Calculated properties

α-cristobalite SiO2(101) with 2.4 OSiMe3 and 2.4 OH per nm², C atom (in C5H8O2; bonded to 2 C and O) of reacted acetylacetone (enol) (turned into C6H11O2 (with CH3 from the slab, on Si)), coverage 0.61 per nm² / r²SCAN+rVV10 (remark: one of several forms of this termination; other products may be lower) / smallest bond length d(C–C) 1.34 Å / longest C–C bond length 1.49 Å / bond distance R(C–O) 1.36 Å / height z (z = 0 at the top heavy atom of the adsorbate-free surface) -1.4 Å